First-principles data

Boltzmann equation in r2SCAN run on BaLa2O4 (Fd-3m) finished: coherence fraction κC/(κP + κC) at 600 K from r2SCAN BTE calculations = 12.58 %, anisotropy factor κ_lat(max)/κ_lat(min) at T = 600 K from the BTE with the r2SCAN meta-GGA = 1.00, r2SCAN BTE phonon thermal conductivity κph in the direction of poorest heat conduction at 600 K = 3.50 W m-1 K-1, mean phonon Γ/ω at 600 K (r2SCAN BTE) = 6.56 %, average lattice thermal conductivity at 600 K (r2SCAN) = 3.5 W m-1 K-1
Boltzmann equation in r2SCAN run on SrGa2O4 (Pnma) finished: coherence fraction κC/(κP + κC) at 600 K from r2SCAN BTE calculations = 30.27 %, anisotropy factor κ_lat(max)/κ_lat(min) at T = 600 K from the BTE with the r2SCAN meta-GGA = 1.72, r2SCAN BTE phonon thermal conductivity κph in the direction of poorest heat conduction at 600 K = 2.23 W m-1 K-1, mean phonon Γ/ω at 600 K (r2SCAN BTE) = 6.17 %, average lattice thermal conductivity at 600 K (r2SCAN) = 2.87 W m-1 K-1